otherwise H-passivated (110) surface of Si, band of the Si-H stretch of SiH bonded to three Si (3 modes per cell) at the reacting site after the step SiHCl3(g) → SiHCl2* + Cl* (at two bonded surface atoms (bare Si and bare Si)), 1.3 nm² cell by r2SCAN+rVV10 (remark: the product may have lower forms) → intensity-weighted ⟨ν̃_harm⟩ 2180 cm^-1, anharmonic wavenumber estimated from a Morse potential 2101 cm^-1, harmonic wavenumber with deuterium substituted for hydrogen 1567 cm^-1
OH-terminated α-cristobalite SiO$_{2}$(101) with 4.9 single Si-OH groups per nm², band of the O-H stretch of weakly hydrogen-bonded OH bonded to Si (the lower in wavenumber of 2 such; one mode per cell) at the reacting site after the step O-H* + MoOCl4 → O-MoOCl3* + HCl, 1.6 nm² cell by r2SCAN+rVV10 (remark: such values missed their lab check in r2SCAN+rVV10; the product may have lower forms) → ω$_{harm}$ 3672 cm^-1, harmonic wavenumber with deuterium substituted for hydrogen 2674 cm^-1